Calculated properties

Compound; System; Method; Remark; Removal energy at the easiest site found, with any ligands taken from the surface [eV]
reconstruction of the clean β-phase Ga2O3 (010) face, with 5.1 O removed per nm² and 2 Cl put in place of each; removal of one surface atom as GaCl3(g), 1.37 nm² cell; rev-vdW-DF2//r2SCAN+rVV10; "not checked against measurements; a rebuilt layer, which a real surface needn't reach; an upper bound"; 1.88
initially clean TiN(100) after adsorption of 2.8 F atoms per nm²; removal of one surface atom as TiF(g), 0.71 nm² cell; rev-vdW-DF2//r2SCAN+rVV10; "not checked against measurements; an upper bound"; 7.94
fluorinated α-Al2O3(0001) with 15.3 μ-F per nm², after adsorbing 5.8 HF/nm²; removal of one surface atom as AlF3(g), 1.37 nm² cell; r2SCAN+rVV10; "not checked against measurements; a rebuilt layer, which a real surface needn't reach; an upper bound"; 3.34
Si(100)-(2×1):H (one H on each dimer atom) with 3.4 H per nm² replaced by F; removal of one surface atom as SiF4(g), 1.18 nm² cell; HSE06//r2SCAN+rVV10; "not checked against measurements; an upper bound"; 4.97